Task: estimate the HSE result for Mn on B's site in BN (space group F-43m) (charge -1, spin 5/2, about Td symmetry, nucleus: B with 4 N at 1.56 to 1.57 Å, 3.61 Å from the atom with the most spin, mean of 6 alike) (remark: in a test radical the isotropic part was over 25% off the all-electron value).
Answer: smallest-magnitude ¹¹B A-tensor principal component -0.58 MHz, middle ¹¹B hyperfine tensor eigenvalue (ordered by magnitude) -0.59 MHz, ¹¹B hyperfine tensor eigenvalue of largest magnitude 1.03 MHz and core spin-polarisation contribution to the ¹¹B Fermi contact term 0.00 MHz

Q: What does B3LYP-D4/C-PCM give for the second intermediate in the aqueous cleavage of the Si-O bond of SiF3-OTi(OH)3 (a cluster model of a silicate of Ti) by F⁻ (3 further explicit waters, etchant at 1 mol/L, associative path; at this point: adduct)?
A: The Si–O distance to the leaving group is 1.769 Å.

Task: estimate the rev-vdW-DF2//r²SCAN+rVV10 result for the ligand transfer F* + AlCl2(CH3) → Cl* + AlFCl(CH3), which hands Cl to a top Li atom (originally bonded to 5 F) on (100) facet of LiF (1.18 nm² supercell) (remark: not checked against measurements).
Answer: adsorption energy before reaction (negative if bound) -1.41 eV, energy of reaction between the separated reactants and the separated products 0.10 eV, energy of the adsorbed product state with respect to the separated reactants -1.27 eV and desorption energy of the volatile product 1.37 eV

Task: estimate the r²SCAN result for iridium in an interstitial position (Ir(i)) in gallium arsenide (net charge -1 e) (remark: such values missed their lab check, which had only other elements; one k-point can split like atoms by about 0.3 eV).
Answer: initial-state Ga 2p core-level shift ΔE_B with respect to the perfect crystal for the atom at 0.5 Å from the defect centre -0.48 eV, initial-state Ga 2p core-level binding-energy shift relative to the perfect crystal (single atom 3.0 Å from the defect center, lower value of the 2 inequivalent sites at that distance) -0.69 eV, Ga 2p BE(defective) − BE(pristine), initial state only, single atom, higher-valued of 2 kinds of site at 3.0 Å from the defect centre -0.54 eV, initial-state Ga 2p core-level shift ΔE_B with respect to the perfect crystal for the atom at 3.1 Å from the defect centre -0.48 eV, Ga 2p core-electron binding energy shift ΔCEBE referenced to defect-free bulk (initial-state model, mean of 2 atoms at a distance of 5.5 Å from the defect centre) -0.23 eV and initial-state Ga 2p core-level shift ΔE_B with respect to the perfect crystal for the atom at 5.6 Å from the defect centre -0.22 eV

Q: What does RPBE ΔSCF on r²SCAN+rVV10 geometries give for a Si atom (in SiH; bonded to H, and to 4 W of the surface) of the adsorbed product of the step SiH3* → SiH2* + H* (earlier: SiH4 dissociates at its bond to H) on adsorbate-free W(110) (adsorption density 0.88 nm⁻²) (remark: not checked against measurements; the product may have lower forms)?
A: The XPS chemical shift of Si 2p3/2 vs. Si bonded to 4 H in SiH4(g) (adsorbate-free surface work function added) is -3.11 eV.

Q: What does r²SCAN on HSE06 geometries give for a zinc substitutional on germanium (Zn(Ge)) in rutile germanium dioxide (charge 0, spin 1, about Cs symmetry, nucleus: Zn with 6 O at 1.94 to 2.09 Å, part of the defect, 2.09 Å from the atom with the most spin)?
A: The ⁶⁷Zn quadrupolar coupling constant C_Q is 30.2 MHz and the net unpaired spin inside the atomic Voronoi polyhedron is 0.167 electrons.

Q: What does HSE06 on r²SCAN geometries give for an O atom (neighbours Zn at 1.89 Å (which has 4 O), In at 2.07 Å (5 O), In at 2.14 Å (5 O), In at 2.34 Å (4 O); 2.79 Å from the defect) at an O vacancy (charge 0; the missing O was bonded to 3 In; nearest metals In at 1.5 Å, In at 1.9 Å, In at 2.7 Å, In at 2.8 Å and Zn at 2.9 Å) in amorphous In-Zn oxide (In:Zn = 5:1) (remark: such values missed their lab check; a learned potential made the glass)?
A: The C_Q (e²qQ/h) of ¹⁷O is 3.75 MHz and the EFG asymmetry parameter η is 0.31.

Q: What does HSE06 ΔSCF on r²SCAN+rVV10 geometries give for a C atom (in C6H16NSi; bonded to H, N and 2 C; one of 2 alike) of reacted SiH3(NiPr2) (split into C6H16NSi (on Cu and O) and H (on Cu)) on clean (111) surface of Cu2O (adsorption density 0.81 nm⁻²) (remark: not checked against measurements; another termination may be more stable; the surface is metastable, as it has a lower form; includes a rearrangement of the slab; other products may be lower; less sure, as electrons probably drifted into a level that the hole pulls down)?
A: The core-level C 1s binding-energy shift (relative to C bonded to H, N and 2 C in gaseous SiH3(NiPr2)) is 0.14 eV.

Task: estimate the HSE06 on r²SCAN geometries result for an H atom (neighbours Ga at 1.64 Å (which has 3 O), Zn at 1.94 Å (3 O); nearest O at 2.82 and 2.85 Å) at an O vacancy holding one H (charge +1; as H on metal; the missing O was bonded to 1 Ga and 3 Zn; nearest metals Ga at 1.8 Å, Zn at 2.0 Å, Zn at 2.3 Å, Zn at 3.1 Å and Ga at 3.4 Å) in amorphous Ga-Zn-O with Ga:Zn = 1:2 (remark: such values missed their lab check, which had only other elements; a learned potential made the glass; includes a lasting rearrangement of the glass).
Answer: NQCC C_Q for ²H 0.066 MHz and EFG asymmetry parameter η 0.25

Q: What does RPBE//r²SCAN+rVV10 give for the reaction O-GeF3* + H2O → O-GeF2(OH)* + HF (co-reactant's ligand exchange; following O-H* + GeF4 → O-GeF3* + HF; the grafted Ge is bonded to one O of the surface) on OH-terminated α-cristobalite SiO2(101) with 4.9 OH nm⁻² as single silanols (cell area 1.63 nm²) (remark: not checked against measurements)?
A: The reactant adsorption energy (negative if bound) is -0.18 eV, the net energy change from isolated reactants to isolated products is 0.15 eV, the pre-desorption reaction energy E_rxn (vs. separated reactants) is -0.17 eV and the E_des of the gas-phase product is 0.32 eV.

Task: estimate the harmonic transition-state theory on optB88-vdW//rev-vdW-DF2 result for H2_ad → 2 H_ad on Ir(211) with a preadsorbed O layer of 9.1 atoms nm⁻² (supercell area of 1.09 nm²) (remark: the same calculation in rev-vdW-DF2 missed its lab check on clean surfaces' barriers; a pose with a barely broken bond is lower; an adsorbed state may be short-lived; the layer has a lower arrangement that the search missed; the search may have missed a lower arrangement of the layer; the saddle is mainly another motion than the bond's breaking).
Answer: lg(k_fwd/s⁻¹) at 200 °C 10.0, lg(k_fwd/s⁻¹) at 300 °C 10.3 and lg(k_fwd/s⁻¹) at 400 °C 10.5

Q: What does LDA on r²SCAN+rVV10 geometries give for an isolated slab with 6 metal-atom layers built from bulk ferroelectric Pca21 ZrO2 in the (010) orientation (2×1 surface supercell, polar axis c, bare, 1 Ti on the Zr sublattice per 54 Å² cell, dopants in the middle layers) (remark: not checked against measurements)?
A: The energy to dissolve rutile TiO2 in the host and precipitate monoclinic ZrO2 is 0.176 eV per Ti and the magnitude of the doping-induced change in the vacuum-level step is 0.19 eV.

Task: estimate the HSE06 ΔSCF on r²SCAN geometries result for an O atom (of a hydroxyl; neighbours Ga at 1.89 Å (which has 4 O), Ga at 1.89 Å (4 O); H at 0.973 Å; 0.97 Å from the defect) at interstitial H (charge +1; as a hydroxyl; nearest metals Ga at 2.4 Å, Ga at 2.4 Å, Ga at 2.8 Å, Ga at 3.0 Å and Ga at 3.1 Å) in amorphous Ga-Zn-O with Ga:Zn = 5:1 (remark: a learned potential made the glass; without the cell's charged background, about 0.2 eV higher per unit of positive charge).
Answer: O 1s binding energy relative to the average for oxygen in the defect-free film 2.02 eV

Q: What does r²SCAN give for an In atom (bonded to 6 O; 3.69 Å from the defect) at an O vacancy holding two H (charge 0; as two H on metals; the missing O was bonded to 3 In and 1 Zn; nearest metals In at 2.0 Å, In at 2.1 Å, Zn at 2.5 Å, In at 2.6 Å and Zn at 3.2 Å) in a-In–Ga–Zn–O with cation ratio In:Ga:Zn = 2:1:3 (remark: such values missed their lab check, which had only other elements; a learned potential made the glass; the sign means little, as η is near 1)?
A: The QCC C_Q for In-115 is -184 MHz and the EFG asymmetry parameter η is 0.90.

Q: What does LAK on r²SCAN geometries give for an In atom (bonded to 6 O at 2.04 to 2.35 Å) (the higher in coupling of 2 such) in a-In–Ga–Zn–O with cation ratio In:Ga:Zn = 3:2:1 (pristine structure from quench run 5) (remark: such values missed their lab check, which had only other elements; a learned potential made the glass)?
A: The QCC C_Q for In-115 is 281 MHz.

Q: What does BEEF-vdW on rev-vdW-DF2 geometries give for an ordered monolayer of the phosphonic acid C11H23O3P (R-PO(OH)2 → RPO3H* + ½ H2, R = undec-10-enyl) on bare Pt(111) substrate (remark: not checked against measurements; a small difference, which magnifies errors; at one density or more, includes a rearrangement of the surface)?
A: The ΔE_rxn per additional molecule for a coverage change from 4.28 to 5.00 nm⁻² (exothermic if negative) is -0.4 eV.

Q: What does GGA-PBEsol give for random substitution of nickel by vanadium in nickel monosilicide (space group No. 62) (starting from ferromagnetic order, with defects on 6% of nickel positions, or 3.1 out of 100 sites in the crystal)?
A: The smallest nearest-neighbour separation between vanadium atoms is 2.48 Å, the smallest separation between any vanadium atom and its nearest nickel neighbour is 2.61 Å, the smallest separation between any vanadium atom and its nearest silicon neighbour is 2.32 Å, the smallest nearest-neighbour separation between nickel atoms is 2.55 Å, the smallest separation between any nickel atom and its nearest silicon neighbour is 2.22 Å and the smallest nearest-neighbour separation between silicon atoms is 2.41 Å.

Q: What does HSE06+D3(BJ) + transition-state theory with a kT/h prefactor give for an O vacancy near the interface of amorphous SiO2 on monolayer MoS2 (8.0 Å into the amorphous SiO2 from interface 1, total charge +1, reaction: Si-H-Si → Si-Si + H on a nearby anion) (remark: one path at one site in one model; may include a change elsewhere in the stack; the products have a lower arrangement; not checked against measurements)?
A: The log10 of the ZPE-corrected reverse rate constant in s⁻¹ at 125 °C is -6.3 and the log10 of the ZPE-corrected reverse rate constant in s⁻¹ at 400 °C is 1.8.

Task: estimate the HSE result for La on Hf's site next to Si on Hf's site in HfO2 (space group Pca21) (charge 0, spin 1/2, about C1 symmetry, nucleus: O with 1 O at 2.09 Å and 3 Hf at 2.14 to 2.23 Å, with the most spin) (remark: a lower, rearranged state exists; the electron may be partly the host's own).
Answer: oxygen-17 hyperfine interaction tensor eigenvalue closest to zero 27.3 MHz, intermediate-magnitude principal value of the ¹⁷O hyperfine tensor 28.0 MHz, principal component of A(¹⁷O) with the largest absolute value -276 MHz and core spin-polarisation contribution to A_iso(¹⁷O) 86.6 MHz

Q: What does ωB97M-V/SMD//B3LYP-D4 with no outer waters give for aqueous-phase [Ag(C3H3O4)(H2O)2] (distorted T-shaped, singlet, ligand bound by 1 carboxyl O, protonated at carboxyl O; ligand, in any protonation state: malonate)?
A: The HOMO level is -9.645 eV, the LUMO eigenvalue (state may have diffuse character) is 0.403 eV, the continuum solvation energy is -134.8 kJ/mol and the electric dipole moment is 17.22 D.

Task: estimate the TASK on r²SCAN geometries result for InAlP2 in the P-4m2 structure with 12.5% Mg occupancy of the In sublattice (1.4×10²¹ cm⁻³) (ordered alloy phase, periodic dopants in the neutral charge state, undoped r2SCAN lattice vectors, spin-orbit effects omitted) (remark: the same calculation in HSE06 missed its lab check).
Answer: optical m* (undoped host, RBA, same hole density p) 0.676 mₑ and unscreened plasma energy of the undoped host in the rigid-band approximation at the same hole concentration 1.67 eV

Q: What does HSE06 on r²SCAN geometries give for an O atom (bonded to 3 In and 1 Zn; 3.69 Å from the defect) at an O vacancy (charge 0; the missing O was bonded to 4 In; nearest metals In at 1.8 Å, In at 1.9 Å, In at 1.9 Å, In at 3.6 Å and In at 3.7 Å) in a-In–Ga–Zn–O with cation ratio In:Ga:Zn = 5:1:3 (remark: such values missed their lab check; a learned potential made the glass)?
A: The C_Q (e²qQ/h) of ¹⁷O is 1.10 MHz.

Task: estimate the PW6B95-D3(BJ) on a saddle from the learned potential OrbMol-v2 result for the gas-phase oxidative addition Ir(EtCp)(CO) + Si2H6 → Ir(EtCp)(SiH3)2(CO) (remark: not checked against measurements; DFT didn't confirm this saddle; strong spin-orbit coupling is left out).
Answer: triplet-path TS energy relative to the isolated reactants (electronic, no ZPE) -27.7 kJ/mol

Task: estimate the rev-vdW-DF2 result for the reaction Al(dmap)I* → AlI* + dmap* on Al-terminated NiAl(100) (dmap: 1-dimethylamino-2-propoxide) (remark: the barrier may be far too high, as the path may not begin at the reactant's lowest pose; DFT didn't follow the whole path).
Answer: stretched Al-O bond length in the TS geometry (bond breaking) 2.61 Å, magnitude of the imaginary vibrational wavenumber at the saddle point, slab kept rigid 125 cm⁻¹, Q_ads^TS (Bader, net) -1.40 e and ZPVE correction to the forward barrier height -0.03 eV

Q: What does RPBE on r²SCAN geometries give for interstitial Sb in TaC (space group Fm-3m) (remark: not checked against measurements; it pushes an atom of C off its site)?
A: The heat of solution of Sb from bulk antimony is 12.83 eV.

Q: What does GGA-PBEsol give for adsorbed Nb cluster of size n = 3 on Ta(110) (minimum-energy configuration found, non-reacted with the surface) (remark: the same calculation in r2SCAN+rVV10 missed its lab check; the program warned about an electronic state)?
A: The E_bind per atom, free-atom reference (positive = stable) is 7.07 eV.

Task: estimate the r²SCAN result for one S atom captured by the Al monovacancy in Al3Ni2 (space group No. 164) (most favorable of the nonequivalent Al sites, S surrounded by 5 Ni and 6 Al atoms) (remark: rough, from a coarse k-mesh).
Answer: Ω_rel -1.3 Å3

Task: estimate the r²SCAN result for the phosphorus–beryllium complex (P(In)–Be(In)) in indium phosphide (charge -1, Cs symmetry, local vibrational mode: the highest of 13 found about its light atoms) (remark: further local modes may be missing; the cell may be too small).
Answer: harmonic frequency 469 cm⁻¹ and ω_harm (64-site cell, 1 k-point) 475 cm⁻¹

Q: What does LDA give for Lu-substituted polar orthorhombic HfO2 with Lu on 6.25% of cation sites and 1.56% of the O sites vacant to compensate it ((111) layer biaxially strained by 0%, one Hf30Lu2O63 quasirandom cell, no configurational averaging) (remark: not checked against measurements)?
A: The mean static dielectric constant at fixed strain is 20.9, the out-of-plane static dielectric constant at fixed strain is 20.7, the mean electronic dielectric constant is 5.09, the ε_a at fixed strain (static, long axis) is 18.7, the static relative permittivity ε_r along the b axis at constant strain is 22.7 and the κ along the polar axis c (static, fixed strain) is 21.3.

Q: What does PBEsol ΔSCF on r²SCAN geometries give for Al on Ti's site next to Y on Ti's site in anatase TiO2 (space group I41/amd) (charge 0, atom: Al with 6 O at 1.80 to 2.02 Å, part of the defect) (remark: such values missed their lab check, which had only other elements)?
A: The Al 2p core-level binding energy shift relative to substitutional Al on the Ti site in charge state -1 is 0.35 eV.

Task: estimate the harmonic transition-state theory on r²SCAN+rVV10//rev-vdW-DF2 result for the elementary step AlCl2* + * → AlCl* + Cl* on Rh(100) (remark: the same calculation in rev-vdW-DF2 missed its lab check on barriers).
Answer: lg(k_fwd/s⁻¹) at 200 °C 12.2, lg(k_fwd/s⁻¹) at 300 °C 12.2, lg(k_fwd/s⁻¹) at 400 °C 12.1 and 300 °C reverse rate constant per site at unit coverages, log10(k/s⁻¹) 5.8

Q: What does HSE give for a Ga vacancy near the interface of Si3N4 on the polar faces of Al0.25Ga0.75N (3.9 Å into the Al0.25Ga0.75N from interface 2, the N face, (000-1), of Al0.25Ga0.75N against Si3N4, at a site bonded to 4 N) (remark: one site in one model; the defect moves or rebonds away from this site)?
A: The total spin magnetization in charge state +3 is 0.00 μ_B and the d_min(N–N) across the vacancy, q = +3 is 1.26 Å.